DFT results

According to r²SCAN, BaCoO₂ (Cmme) has a magnetic moment of 0.00 Bohr magnetons per atom.
According to PBEsol, double perovskite Cs₂NaInBr₆ has a lattice parameter a of 11.08 Å, a volumetric mass density of 4.314 g cm⁻³ and an average nearest-neighbor distance ⟨dNN⟩ of 2.939 Å.
According to SevenNet-0 (machine-learned potential), YMn₃Al₉ (C2/m) has a formation energy from the elements of -0.36 eV per atom.
According to PBEsol, Pb2Hg2S3Se (R3m) has a formation energy from the elements of -0.29 eV per atom.